{"formula": "B-doped wurtzite AlN with B on 4.17% of cation sites", "case": "(0001) film at +3% biaxial strain, one quasi-random Al46B2N48 cell, lowest unconstrained path found for polarization reversal in 48 formula units", "xc": "HSE06 on r2SCAN+rVV10 geometries", "calculated band gap (at the transition state) [eV]": 4.77}